HfSnO4 [P2/c] was studied in DFT-r2SCAN (remark: without LO-TO splitting), where its highest zone-center phonon frequency equals 782 cm⁻¹.